Compound  Space group  System  Method  Result
SnTaSe$_{4}$  P2/m, no. 10  keeping the TaSnS$_{4}$ lattice  PBE+D3(BJ)  mean distance to the nearest neighbour 2.582 Å; mean distance from the Se site to its 3 nearest neighbours 2.630 Å
Na$_{2}$Rb$_{3}$Br$_{5}$  I4/mmm, no. 139  keeping the K$_{3}$Na$_{2}$Br$_{5}$ lattice  PBE  mean distance to the nearest neighbour 3.137 Å; mean distance from the Rb site to its 6 nearest neighbours 3.279 Å
Sc$_{2}$ZnS$_{4}$  -  2D sheet, keeping the ZnIn$_{2}$S$_{4}$ lattice  PBE+D3(BJ)  mean distance to the nearest neighbour 2.399 Å; height between the outermost atoms 9.149 Å; mean distance from the Sc site to its first shell of neighbours 2.542 Å
SnZnLi$_{3}$  R3m, no. 160  uniaxial ε_[0001] = +3.6%, ε$_{⊥}$ = 0  PBE  mean distance to the nearest neighbour 2.776 Å; shortest distance from Zn to its first shell of neighbours 2.745 Å; longest distance from Zn to its first shell of neighbours 3.336 Å
Ga$_{3}$In$_{2}$N$_{5}$  C2, no. 5  uniaxial ε_[010] = -3%, ε$_{⊥}$ = 0  PBEsol  mean distance to the nearest neighbour 1.971 Å; shortest distance from Ga to its first shell of neighbours 1.929 Å; longest distance from Ga to its first shell of neighbours 1.949 Å
Sn$_{4}$GeSTe$_{4}$  R3m, no. 160  (11-20) plane strained biaxially by +3%, remaining dimensions unchanged  PBE  mean distance to the nearest neighbour 2.983 Å; shortest distance from S to its first shell of neighbours 2.825 Å; longest distance from S to its first shell of neighbours 3.377 Å
SnSi$_{3}$  Pm, no. 6  keeping the GeSi$_{3}$ lattice  PBEsol  mean distance to the nearest neighbour 2.312 Å; mean distance from the Sn site to its 4 nearest neighbours 2.493 Å
Ni$_{3}$Ir$_{3}$GeSi$_{2}$  P-6, no. 174  (0001) plane strained biaxially by -2.25%, remaining dimensions unchanged  PBE  mean distance to the nearest neighbour 2.308 Å; shortest distance from Ir to its first shell of neighbours 2.393 Å; longest distance from Ir to its first shell of neighbours 2.956 Å
TiZrHf$_{2}$N$_{4}$  R3m, no. 160  uniaxial ε_[11-20] = +1.5%, ε$_{⊥}$ = 0  PBEsol  mean distance to the nearest neighbour 2.203 Å; shortest distance from Zr to its first shell of neighbours 2.249 Å; longest distance from Zr to its first shell of neighbours 2.297 Å
GaNb$_{2}$C MAX phase  P6$_{3}$/mmc, no. 194  keeping the Nb$_{2}$AlC lattice  PBE  mean distance to the nearest neighbour 2.356 Å; mean distance from the Ga site to its 12 nearest neighbours 2.995 Å
AlInO$_{3}$  R32, no. 155  keeping the InGaO$_{3}$ lattice  PBE  mean distance to the nearest neighbour 2.034 Å; mean distance from the Al site to its 6 nearest neighbours 2.014 Å
MgZn2PAs  P3m1  on the lattice of MgCd2PAs  PBEsol  mean distance to the nearest neighbour 2.623 Å; mean distance from the Zn site to its 7 nearest neighbours 2.766 Å
Ga$_{2}$ScYN$_{4}$  R-3m, no. 166  keeping the YScIn$_{2}$N$_{4}$ lattice  PBEsol  mean distance to the nearest neighbour 2.310 Å; mean distance from the Ga site to its 6 nearest neighbours 2.290 Å
GeSSe  -  2D sheet  PBEsol  mean distance to the nearest neighbour 2.459 Å; height between the outermost atoms 3.083 Å; lattice constant a 3.465 Å; lattice constant b 6.041 Å; mean distance from the Ge site to its 6 nearest neighbours 2.478 Å
BiSbSe$_{3}$  R3m, no. 160  uniaxial ε_[11-20] = -1.5%, ε$_{⊥}$ = 0  PBE+D3(BJ)  mean distance to the nearest neighbour 2.852 Å; shortest distance from Se to its first shell of neighbours 2.795 Å; longest distance from Se to its first shell of neighbours 3.055 Å
Bi$_{7}$AsSe$_{4}$  P3m1, no. 156  +4.5% [1-100]/[0001] shear strain  PBE+D3(BJ)  mean distance to the nearest neighbour 2.959 Å; shortest distance from Se to its first shell of neighbours 2.911 Å; longest distance from Se to its first shell of neighbours 3.395 Å